Simulation summary

crystal & system & method & remark & In 3d chemical shift in binding energy, referenced to the average of all In sites in the defect-free film [eV] \\
\hline
a-InGaZnO₄ model prepared by cooling at 270 K/ps & In atom (with a share of the trapped electrons; neighbours O at 2.07, 2.17 and 2.43 Å; nearest metal Zn at 2.87 Å; 2.94 Å from the defect) at an O vacancy holding one H (charge -1; as H on metal; the missing O was bonded to 1 In, 1 Ga and 2 Zn; nearest metals Ga at 1.9 Å, Zn at 2.4 Å, Zn at 2.5 Å, In at 2.9 Å and Ga at 3.4 Å) & r2SCAN ΔSCF & not checked against measurements; a learned potential made the glass; it may ionize in a larger cell; metals trap two of the electrons, and in HSE06 such forms are almost never as stable as charge +1; without the cell's charged background, about 0.2 eV higher per unit of positive charge & -0.66 \\